{"compound": "LaGaTeO6", "space_group": "P312", "system": "temperature: 300", "method": "Boltzmann equation in r2SCAN", "κl,avg at T = 300 K (r²SCAN) [W/(m·K)]": 7.56, "minimum over directions of the lattice thermal conductivity κl at 300 K from r2SCAN Boltzmann transport [W/(m·K)]": 6.90, "κL,max/κL,min at 300 K (r2SCAN, BTE)": 1.14, "r2SCAN BTE mode-averaged phonon linewidth normalized by frequency at 300 K [%]": 1.47, "Wigner coherence term as a fraction of the total lattice thermal conductivity at 300 K (r2SCAN, Boltzmann transport) [%]": 2.95}
{"compound": "NiPtSi2", "space_group": "Pmc21", "method": "r2SCAN meta-GGA", "density ρ [g/cc]": 9.56, "E_hull (compound itself excluded from the hull) [meV/atom]": 8, "cohesive energy (E_coh) [eV per atom]": 5.50, "Fermi-level density of states [per eV per atom]": 0.22}
{"compound": "TbZnSbO", "space_group": "P4/nmm", "method": "HSE06 hybrid DFT", "remark": "4f levels left out", "computed minimum direct band gap [eV]": 1.15, "computed band-gap energy (incl. SOC) [eV]": 0.63}
{"compound": "CaCu3Ge2", "space_group": "P6/mmm", "method": "r2SCAN meta-GGA", "computed bandgap energy [eV]": 0.0}
{"compound": "LiY₃Te₄", "space_group": "I4/mmm", "method": "r2SCAN+rVV10", "ΔEf [eV per atom]": -1.6}
{"compound": "MgHgZn₂S₄", "space_group": "I-42m", "method": "r2SCAN meta-GGA", "total magnetic moment per atom [μ_B/atom]": 0.0}
{"compound": "Y₃HgS", "space_group": "Pnma", "method": "r2SCAN meta-GGA", "ΔEf [eV per atom]": -1.2}
{"compound": "ScHf₅Si₄(010)", "space_group": "Amm2", "method": "r2SCAN meta-GGA", "surface energy γ [J/m2]": 2.2}
{"compound": "hafnium titanate (HfTiO₄)", "space_group": "P2₁2₁2", "method": "MPB, on r2SCAN with the gap of HSE06", "shortest wavelength with anomalous dispersion in a waveguide [nm]": 639}
{"compound": "CdSiN₂", "space_group": "Pna2₁", "method": "r2SCAN meta-GGA", "lattice contribution to the thermal conductivity at 300 K, maximized over direction (Boltzmann equation, r2SCAN functional) [W/(m·K)]": 28.55}
{"compound": "Sc₅Si₃(10-12)", "space_group": "P6₃/mcm", "method": "r2SCAN meta-GGA", "electron work function [eV]": 3.7}
{"compound": "GdBi₄O₈", "space_group": "Cm", "method": "r2SCAN meta-GGA", "ΔEf [eV per atom]": -1.6}